{"formula": "amorphous In-Ga-O with In:Ga = 1:5", "case": "Ga atom (neighbours O at 1.89, 1.90, 1.94, 2.03, 2.14 and 2.35 Å; nearest metal Ga at 2.84 Å; 2.49 Å from the defect) at interstitial H (charge +1; as a hydroxyl; nearest metals Ga at 2.3 Å, Ga at 2.5 Å, Ga at 2.5 Å, Ga at 2.7 Å and Ga at 3.2 Å)", "xc": "r2SCAN", "remark": "such values missed their lab check; a learned potential made the glass", "quadrupole coupling C_Q of ⁷¹Ga [MHz]": -25.9, "field-gradient asymmetry η": 0.42}
{"formula": "Mo(OH)Cl4* → MoOCl4* + H* on the Si-terminated Mo5Si3(110) surface", "xc": "harmonic transition-state theory on RPBE//rev-vdW-DF2", "log10 of the forward rate constant in s⁻¹ (200 °C)": 5.3, "log10 of the forward rate constant in s⁻¹ (300 °C)": 6.7, "log10 of the forward rate constant in s⁻¹ (400 °C)": 7.6, "log10 of the backward rate constant in s⁻¹ (300 °C, per site at unit coverages)": 4.6}
{"formula": "amorphous SiO2 of low density", "case": "reaction Si-O + NH3 → Si-NH2 + H-O of one molecule with one Si-O bond, at one 1.61 Å bond picked as typical, with the attacked Si bonded to 4 O, and the leaving O to 2 Si at an angle of 146° to the bond", "xc": "r²SCAN+rVV10", "remark": "the glass is a bond-switching model; rough, as the saddle's unstable mode wasn't resolved", "zero-point correction to the transition-state energy (relative to the free gas and the empty glass) [eV]": 0.04}
{"formula": "hydroxylated (-111) surface of monoclinic HfO2 with 2.3 terminal OH/nm² and 2.3 bridging OH/nm²", "case": "band of the Mo-O stretch of O bonded to Hf and Mo (one mode per cell) at the reacting site after the step O-MoO2Cl* + H2O → O-MoO2(OH)* + HCl (earlier: MoO2Cl2 binds at O-H and loses Cl as HCl), A_cell = 1.3 nm²", "xc": "PBEsol", "remark": "such values missed their lab check in r2SCAN+rVV10; the product may have lower forms", "harmonic wavenumber [cm-1]": 809}
{"formula": "iridium (Ir)", "sg": "Fm-3m", "case": "step kink (step edge ∥ [011]) on the (100) surface, Ir atom with coordination number 11 (cutoff 3.25 Å) on the unreconstructed (29 -5 3) vicinal surface, kink spacing 10.8 Å, terrace width 9.8 Å", "xc": "PBEsol", "outward displacement from the bulk site (normal to the vicinal surface) [Å]": 0.05, "mean change in its bond lengths from the bulk [%]": -0.6, "centre of its occupied d states (relative to the Fermi level) [eV]": -3.70}
{"formula": "bare GaN(10-10) surface", "case": "N atom (bonded to 2 C and Ti; one of 2 alike) of intact adsorbed Ti(NMe2)4, adsorbed at a surface density of 1.01 × 10¹⁴ per cm²", "xc": "r²SCAN ΔSCF on r²SCAN+rVV10 geometries", "remark": "its lab check passed, but had no case like this; partly dissociated, with a bond stretched by over 18%", "core-level N 1s binding energy (from the vacuum level of the adsorbate-free surface, calibrated to one measured line) [eV]": 403.21, "core-level N 1s binding-energy shift (relative to the substrate's own line) [eV]": 1.43, "initial-state part of the N 1s shift (relative to the substrate's own line) [eV]": 0.69, "final-state (screening) part of the N 1s shift (relative to the substrate's own line) [eV]": 0.74}
{"formula": "amorphous Ga-Zn oxide (Ga:Zn = 1:1)", "case": "O atom (neighbours Ga at 1.92 Å (which has 4 O), Ga at 1.93 Å (4 O), Zn at 2.08 Å (4 O), Ga at 2.18 Å (5 O)), defect-free, quenched sample 3, 1 eV broadening, energy scale calibrated to ZnO's measured peak", "xc": "r²SCAN with a full core hole", "remark": "such values missed their lab check; a learned potential made the glass", "onset of the O K-edge absorption (where the cross-section reaches 0.25 Mb) [eV]": 533.29, "centroid of the O K-edge absorption (over 528 to 548 eV) [eV]": 538.23, "peak energy of the O K-edge absorption (1st of 2 peaks) [eV]": 535.1, "peak energy of the O K-edge absorption (2nd of 2 peaks) [eV]": 537.2}
{"formula": "(Mg, Ta):ZrO2, antipolar orthorhombic Pbca, Mg/(all cations) = 3.12%, Ta/(all cations) = 6.25%", "case": "σ = 0, single SQS configuration, Zr29Ta2MgO64", "xc": "PBEsol", "remark": "not checked against measurements", "energy relative to the polar Pca21 phase [meV per formula unit]": -10.8}
{"formula": "beryllium and silicon co-doped GaN, hexagonal BN-like polymorph with planarity enforced, 12.5% and 12.5% of cation sites respectively", "case": "σ = 0, single SQS configuration, Ga36Be6Si6N48", "xc": "HSE06 on r²SCAN+rVV10 geometries", "remark": "this method missed its lab check", "calculated band gap (counting any defect levels) [eV]": 2.75}
{"formula": "OsAl", "sg": "Pm-3m", "case": "vacancy-mediated Na diffusion, Os-substitutional, in a pair with V_Os, rich limits at Δμi = 0 or zero vacancy formation energy, whichever is reached first, without other compounds", "xc": "r2SCAN", "remark": "this method missed its lab check; an upper bound; diffusion in real samples may be far faster", "activation energy of diffusion with equilibrium vacancies (Os-rich) [eV]": 4.02, "activation energy of diffusion with equilibrium vacancies (Al-rich) [eV]": 3.13}
{"formula": "rutile tin dioxide", "case": "Ti dopant on a Sn site (Ti_Sn), net spin moment: 1 μB for charge +1, 0 μB for charge 0", "xc": "HSE06", "remark": "such barriers missed their lab check, and real ones can be far lower", "classical capture barrier from the configuration-coordinate curves (electron capture at charge +1) [eV]": 0.36}
{"formula": "ordered Mg0.5Zn0.5O", "sg": "Pmc21", "case": "Mo dopant on a Mg site (Mo_Mg), ordered alloy", "xc": "DD-RSH-CAM", "remark": "a further charge may be stable", "highest stable charge [e]": 4, "lowest stable charge [e]": 0.00}
{"formula": "H-covered Ge(001)-2×1", "case": "reaction CH3(g) + H* → CH4(g) (abstraction by a radical) at a surface Ge atom, lateral cell area of 2.56 nm²", "xc": "RPBE//r²SCAN+rVV10", "remark": "r2SCAN+rVV10 missed its lab check on barriers", "activation barrier (from the adsorbed state) [eV]": -0.10, "transition-state energy (relative to the separated reactants) [eV]": 0.05, "reverse barrier (from the adsorbed products) [eV]": 1.67, "overall barrier (largest rise from any state to a later one, desorption included) [eV]": 0.15}
{"formula": "the reaction SiH2I2* → SiHI2* + H* on Si-terminated tetragonal MoSi2(112) precovered with 4.0 PF3 per nm²", "case": "1.24 nm² cell", "xc": "rev-vdW-DF2", "remark": "this method missed its lab check on clean surfaces' barriers; the layer has a lower arrangement that the search missed; the surface itself rearranges; the layer rearranges into a lower form than its reference; the search may have missed a lower arrangement of the layer; only an estimate, as no saddle converged", "energy of the transition state relative to the gas-phase reactant [eV]": 0.63}
{"formula": "TS2 for Si–N cleavage in SiF3-NHSi(CH3)3 (SiCN cluster model) by HF + H3O⁺ in water", "case": "3 further explicit waters, etchant at 1 mol/L, its parts already together, associative path; at this point: Si-N breaks", "xc": "B3LYP-D4/C-PCM", "Si-N distance (bond to the leaving group) [Å]": 3.051, "magnitude of the imaginary frequency [cm-1]": 200}
{"formula": "gas-phase abstraction SiH(N(CH3)2)3 + H → SiH(N(CH2)(CH3))(N(CH3)2)2 + H2", "xc": "ωB97M-V//ωB97X-D3(BJ)", "Eckart tunneling factor at the highest transition state (100 °C)": 2.2, "Eckart tunneling factor at the highest transition state (200 °C)": 1.6, "Eckart tunneling factor at the highest transition state (300 °C)": 1.4, "Eckart tunneling factor at the highest transition state (400 °C)": 1.3}